Computed values

Q: What does PBEsol give for Sr3Al2P4 (space group C2/c) (remark: doubtful)?
A: The static εr is 16.7.